First-principles data

Calculations on a carbon–fluorine defect pair (C_Ge–F_i) in diamond-cubic Ge (in its lowest form at each charge) with DD-r2SCAN yield a lowest diagonal component of the elastic dipole tensor in its principal axes, for charge state +1 and a Fermi level at the valence band edge (positive if it swells the crystal) of -8.2 eV, an elastic dipole tensor, middle principal component, q = +1, EF at VBM, positive if the defect expands the lattice of -7.8 eV and a largest elastic dipole eigenvalue at charge +1, Fermi energy at the valence-band maximum (positive if the lattice expands) of 2.9 eV. With r2SCAN+rVV10, we obtain for the reaction Hf(NMe2)4 → Hf(NMe2)3* + NMe2* (Hf(NMe2)4 = tetrakis(dimethylamido)hafnium) at a full inhibitor layer of acetic acid (bound by AcOH + OH* → C2H3O2* + H2O; 4.1 per nm²) on amorphous MoO3 surface bearing 4.1 OH groups per square nanometer, a model of the native oxide on Mo metal (1.46 nm² cell) (remark: not checked against measurements; a structure isn't fully relaxed; one patch of a glass that a learned potential made; other bonds change too; the reference layer relaxed to a lower form) a reaction energy to the adsorbed products, relative to the separated reactants of -1.30 eV.